interstitial B at the (112)[1-10] symmetric tilt grain boundary in C11b MoSi2, GB solute coverage = 1.22 atoms nm⁻²
functional: RPBE
remark: not checked against measurements
lowest segregation energy relative to the same kind of site in bulk MoSi₂ (negative if bound): -1.68 eV